Simulation summary

With r²SCAN+rVV10, we obtain for Na2LiTaS4 [P-42m, #111] a distance to the next valence band of 0.00 eV.